First-principles data

Within r2SCAN+rVV10 shifted to the HSE06 gap, KLa2CuS4 (Cmcm) is found to have a long-wavelength index of refraction of 2.35, an ion-clamped dielectric constant of 5.51, a refractive index at a wavelength of 589 nm of 2.52, an optical birefringence (λ → ∞) of 0.134, a Δn(589 nm) of 0.160 and a direct absorption onset at α = 1 μm⁻¹ of 3.06 eV.
Within r2SCAN meta-GGA, LaMg6Sn2 (P4/mmm) is found to have an imaginary part of the interband dielectric function at 3 eV of 11 and an imaginary part of the interband dielectric function at 5 eV of 3.9.
Within r2SCAN meta-GGA, Pd2Se (C2/c) is found to have a C46 of -12.3 GPa.
CaPd3S4 (Pm-3n) was studied in r2SCAN meta-GGA, where its formation energy from the elements equals -0.93 eV atom⁻¹.